Computed values

With DFT-HSE06, we obtain for a sheet of Mn₂Ga₂Se₅ (bilayer, parallel stacking, Se over Se) (remark: doubtful) a theoretical band gap of 0.51 eV.